compound  symmetry  case  functional  remark  result
AuAg3In  R3m  (11-20)-oriented surface, 5.9 Å thick  HSE  -  calculated band gap 0.0 eV
Ta2Ni5  C2/c  neutral missing Ni atom (11-fold site), supercell of 28 atoms, under nickel-rich conditions  r²SCAN  -  formation energy 1.7 eV
SmBi2O4Cl  P4/mmm  Br replacing Cl, 1/4 substitution  HSE  doubtful: the run may have ended in a false, metastable or unconverged electronic or spin state  density of states within about 0.4 eV of the Fermi level 0.269 states/eV per atom; spin polarisation near the Fermi level 99.99 %
ZnIn3AsSe4  P1  neutral Se self-interstitial, supercell size: 36 atoms, reference: pure elements  vdW-DF-cx  doubtful: it includes the strain energy of another functional's geometry  formation energy 1.3 eV
Ca2Nb2O7 (calcium pyroniobate)  C2/m  (110)-oriented surface, 5.5 Å thick  r²SCAN+rVV10  -  surface energy 0.9 J/m²
SnGe11Si2  Cm  neutral missing Ge atom (site 9 of 11), supercell size: 42 atoms, reference: pure elements  SevenNet-0 (machine-learned potential)  doubtful  formation energy 1.0 eV
AgInTiS3  Cmcm  -  mBEEF  doubtful: it includes the strain energy of another functional's geometry  formation energy -0.8 eV per atom
SrCa4Ag2  P2_1/m  -  r²SCAN  -  formation energy -0.2 eV per atom
Sc16S8AsSe15  C2  -  r²SCAN-L  -  calculated widest gap near the Fermi level 0.450 eV; calculated gap between filled and empty levels 0.000 eV
Ga3Al2P4Sb  R3m  (11-20)-oriented surface, 3.9 Å thick  GGA-PBEsol  -  electron affinity 3.8 eV
Ta2Ru3IrAl2  P4mm  -  HISS  -  calculated band gap 0.0 eV
MgMnAu2  Fm-3m  -  r²SCAN+rVV10  -  density of states within about 0.2 eV of the Fermi level 0.356 states/eV per atom; mean Fermi velocity 10.34 10⁵ m/s; spin polarisation near the Fermi level -26.06 %; largest spin moment on one atom 4.310 μB
CoCrP2  Pmc2_1  neutral O in an interstitial position, cell size N_atoms = 32  GGA-PBEsol  -  largest shift of a host atom 0.545 Å
Co6Ga5Ge  Cmmm  -  r²SCAN  -  density of states within about 0.4 eV of the Fermi level 0.448 states/eV per atom; spin polarisation near the Fermi level 20.33 %; largest spin moment on one atom 0.650 μB
V3Mo  Fm-3m  Nb replacing Mo, 1/8 substitution  HSE12  -  density of states within about 0.4 eV of the Fermi level 1.034 states/eV per atom
CaSc2Zr3N6  P-1  -  HSE  -  density of states within about 0.4 eV of the Fermi level 0.173 states/eV per atom
BaMg2AgZn  I4mm  -  GGA-PBEsol  -  density of states within about 0.2 eV of the Fermi level 0.703 states/eV per atom; shear modulus (Hill average) 9.34 GPa; Young's modulus (Hill average) 25.92 GPa; elastic constant C11 41.65 GPa; elastic constant C12 37.05 GPa; elastic constant C13 34.45 GPa
VFeMnGeN  Fmmm  -  v2-sregTM  -  calculated band gap 0.0 eV
In2GaTe3  I4/mmm  (110)-oriented surface, 12.1 Å thick  r²SCAN  -  work function 4.5 eV
RuNiGaAl  Pmmm  Sn substituting for Al, 1 in 8  rev-vdW-DF2  doubtful: it includes the strain energy of another functional's geometry  substitution energy 2.0 eV
Cd7S6Se  R3m  As replacing S (site 2 of 6), 1/18 substitution  r²SCAN  -  calculated widest gap near the Fermi level 1.083 eV; calculated gap between filled and empty levels 0.000 eV
WMo2Cr  P4mm  -  SCAN+rVV10  -  density of states within about 0.4 eV of the Fermi level 0.560 states/eV per atom
TaNbP2  Pc  (010)-oriented surface, 4.7 Å thick  HSE  doubtful  work function 4.6 eV
Sr2Mg6Sn3  P31m  neutral Mg-on-Sn antisite defect, supercell size: 33 atoms, reference: pure elements  GGA-PBEsol  -  formation energy 1.7 eV